| Compound | Space group | Case | Theory | Result |
|---|---|---|---|---|
| Co5Si | Cmmm | - | r2SCAN | heat of formation -0.1 eV/atom |
| Cs2Cu2USe4 | C2/m | - | r²SCAN+rVV10 | hole eff. mass (b direction) 0.61 m_e |
| BiCu2O4 | Fddd | - | r2SCAN | atomic volume 12 Å³ per atom |
| Hf2ZrTiN4 | P2/m | - | r2SCAN | Hf 5d PDOS at EF (states/eV/Hf atom) 0.33; Zr 4d PDOS at EF (states/eV/Zr atom) 0.49; Ti 3d PDOS at EF (states/eV/Ti atom) 1.17; N 2p PDOS at EF (states/eV/N atom) 0.10 |
| Mg4ReN5 | I4 | - | HSE06 | computed min. direct gap 2.34 eV; computed E_gap with SO coupling 2.16 eV; computed direct band gap with SOC 2.23 eV |
| RbLiThS3 | Cmcm | - | r²SCAN+rVV10 shifted to the HSE06 gap | RI at 589 nm (along a) 2.33; index of refraction along b at a wavelength of 589 nm 2.14; refractive index n in the crystallographic c direction at λ = 589 nm 2.27 |
| Ba2MnF6 | I4/mmm | - | r²SCAN+U | effective mass of electrons 0.61 m_e |
| Ba4Sr3Au | P4/mmm | - | r2SCAN | ρλ along the worst axis 177 ×10⁻¹⁶ Ω m²; current spin polarization -16 % |
| ZrNbTe4 | P2/m | - | r²SCAN+rVV10 | ωp 3.27 eV; rms electron group velocity at EF 4.67 ×10⁵ m/s; ρλ 22.6 ×10⁻¹⁶ Ω m²; ωp,min 1.64 eV; max. plasma freq. 3.95 eV; ρλ along the most favorable axis 16.3 ×10⁻¹⁶ Ω m² |
| YRhIrGa2 | I-4m2 | - | r2SCAN | bulk modulus B0 140 GPa |
| Sc4GaC2As | P-6m2 | - | r2SCAN | 450 nm reflectance 44 %; 550 nm reflectance 52 %; 633 nm reflectance 55 %; 650 nm reflectance 56 % |
| Gd4B3C4 | P2/m | 155Gd Mössbauer spectrum | r2SCAN | average Mössbauer isomer shift (IS) referenced to a source in a matrix of SmPd3 0.45 mm/s |